{"formula": "initially bare GaN(10-10), after replacing 2 N by 3 O at 6.1 places per nm²", "case": "reaction 2 N(surface) + 3 H2O(g) → 3 O(surface) + 2 NH3(g), 0.99 nm² cell", "xc": "rev-vdW-DF2//r²SCAN+rVV10", "remark": "not checked against measurements", "mean reaction energy (from zero up to this coverage) [eV]": -2.60, "mean reaction energy (from 4.1 per nm² up to this coverage) [eV]": -2.33}
{"formula": "initially bare β-Si3N4(10-10) surface after substitution of 3 Br for each of 2.3 N atoms per nm²", "case": "reaction N(surface) + 3/2 Br2(g) → 3 Br(surface) + 1/2 N2(g), 1.32 nm² surface cell", "xc": "r²SCAN+rVV10", "remark": "not checked against measurements; a rebuilt layer, which a real surface needn't reach", "mean reaction energy (from zero up to this coverage) [eV]": -5.44}
{"formula": "initially bare bixbyite Y2O3(111), after replacing 0.5 O per nm² by S", "case": "reaction O(surface) + H2S(g) → S(surface) + H2O(g), 1.94 nm² cell", "xc": "(RPA+rSE)@PBEsol//r²SCAN+rVV10", "remark": "not checked against measurements; rSE may overbind here", "mean reaction energy (from zero up to this coverage) [eV]": -0.09}
{"formula": "Ge(100) slab with S surface coverage of 12.5 atoms per square nanometre, built from the bare p(2×2) surface with buckled dimers", "case": "reaction 1/2 S2(g) → S(surface), 1.28 nm² surface cell", "xc": "RPBE//r²SCAN+rVV10", "remark": "r2SCAN+rVV10 missed its lab check on metals; a rebuilt layer, which a real surface needn't reach", "mean reaction energy (from zero up to this coverage) [eV]": -1.15, "mean reaction energy (from 9.4 per nm² up to this coverage) [eV]": -1.05}
{"formula": "initially bare cubic TaN(100), after replacing 5.2 N per nm² by 3 F each", "case": "reaction N(surface) + 3/2 F2(g) → 3 F(surface) + 1/2 N2(g), 0.77 nm² cell", "xc": "RPBE//r²SCAN+rVV10", "remark": "not checked against measurements; a rebuilt layer, which a real surface needn't reach; r2SCAN+rVV10's magnetism here may be an artefact; the slab may be too thin; the starting surface has a lower form", "mean reaction energy (from zero up to this coverage) [eV]": -10.95}
{"formula": "HBr adsorbed on clean Si(100)-p(2×2) with tilted dimers, 6.8 molecules nm⁻²", "case": "reaction HBr(g) → HBr(surface, split or whole), 1.18 nm² surface cell", "xc": "HSE06//r²SCAN+rVV10", "remark": "r2SCAN+rVV10 missed its lab check on metals; a rebuilt layer, which a real surface needn't reach", "mean reaction energy (from zero up to this coverage) [eV]": -1.72, "mean reaction energy (from 5.1 per nm² up to this coverage) [eV]": -0.48}
{"formula": "initially bare Ru(10-10), after adsorbing 13.1 Br per nm²", "case": "reaction 1/2 Br2(g) → Br(surface), 0.92 nm² cell", "xc": "r²SCAN+rVV10", "remark": "this method missed its lab check; a rebuilt layer, which a real surface needn't reach; r2SCAN+rVV10's magnetism here may be an artefact", "mean reaction energy (from zero up to this coverage) [eV]": -1.66, "mean reaction energy (from 8.7 per nm² up to this coverage) [eV]": -0.19}
{"formula": "diamond(100)-(2×1), with one H on each dimer atom, after replacing 7.9 H per nm² by Cl", "case": "reaction H(surface) + HCl(g) → Cl(surface) + H2(g), 1.01 nm² surface cell", "xc": "RPBE//r²SCAN+rVV10", "remark": "r2SCAN+rVV10 missed its lab check on metals", "mean reaction energy (from zero up to this coverage) [eV]": 1.16, "mean reaction energy (from 4.0 per nm² up to this coverage) [eV]": 1.34}
{"formula": "initially bare (110)-oriented rutile SnO2 after replacement of 7.0 × 10¹⁴ O atoms/cm² with 2 F per atom removed", "case": "reaction O(surface) + F2(g) → 2 F(surface) + 1/2 O2(g), 1.29 nm² surface cell", "xc": "r²SCAN+rVV10", "remark": "not checked against measurements; a rebuilt layer, which a real surface needn't reach; sensitive to the slab's thickness", "mean reaction energy (from zero up to this coverage) [eV]": -4.49}
{"formula": "reconstructed fluorinated h-La2O3(0001) with F, after substitution of 5.0 O nm⁻² by 2 F apiece", "case": "reaction O(surface) + F2(g) → 2 F(surface) + 1/2 O2(g), 1.20 nm² surface cell", "xc": "RPBE//r²SCAN+rVV10", "remark": "not checked against measurements", "mean reaction energy (from zero up to this coverage) [eV]": -4.86}
{"formula": "initially bare Au(111), after adsorbing 6.9 O per nm²", "case": "reaction H2O(g) → O(surface) + H2(g), 0.87 nm² cell", "xc": "rev-vdW-DF2//r²SCAN+rVV10", "remark": "r2SCAN+rVV10 missed its lab check; a rebuilt layer, which a real surface needn't reach", "mean reaction energy (from zero up to this coverage) [eV]": 2.26}
{"formula": "initially bare (100) surface of NbN after replacing 1.3 N per nm² with 3 Cl each", "case": "reaction N(surface) + 3/2 Cl2(g) → 3 Cl(surface) + 1/2 N2(g), 0.78 nm² surface cell", "xc": "r²SCAN+rVV10", "remark": "not checked against measurements", "mean reaction energy (from zero up to this coverage) [eV]": -5.91}